Calculated properties

a search for hops corrected in HSE06 (with a learned potential, which alone relaxed some or all structures) predicts that MgB2O4 in C2/c (ion: Mg, by: vacancy, directions: 1) (remark: here with no correction for the supercell's size) has an activation energy for magnesium migration by the vacancy mechanism along the most favourable path, calculated with HSE06 of 0.79 eV.